formula  space group  case  theory  mean distance to the nearest neighbour [Å]  distance between the film's outermost nuclei [Å]  shortest distance between two atoms [Å]
TiAgIn  P63/mmc  (11-20) surface, 7.0 Å film  r²SCAN  2.837  5.102  2.757
hexagonal LaZnAsN  P63mc  (11-20)-oriented surface, 4.0 Å thick  r²SCAN  2.082  2.450  1.885